* w-aluminium nitride, Ca–Ga defect pair (Ca_Al–Ga_Al), charge +1, spin 1, about C1 symmetry, nucleus: N with 3 Al at 1.91 to 1.94 Å and 1 Ca at 2.23 Å, 3.75 Å from the atom with the most spin: DD-PBE0 on HSE06 geometries ¹⁴N Fermi contact hyperfine constant 10.9 MHz, axial part b of the ¹⁴N hyperfine interaction (A∥ = a_iso + 2b) 17.8 MHz, CQ(¹⁴N) 5.23 MHz, net spin within the atom's Voronoi cell 0.752 electrons
* wurtzite GaN in P63mc, Fe on Ga's site next to interstitial N, charge +2, spin 2, about C1 symmetry, nucleus: N with 1 N at 1.18 Å, 1 Fe at 1.96 Å and 1 Ga at 2.00 Å, part of the defect, 1.96 Å from the atom with the most spin: PBEsol on HSE06 geometries (remark: may be spin-contaminated) ¹⁴N Fermi contact hyperfine constant 2.83 MHz, axial part b of the ¹⁴N hyperfine interaction (A∥ = a_iso + 2b) -0.64 MHz, CQ(¹⁴N) 3.53 MHz, net spin within the atom's Voronoi cell -0.038 electrons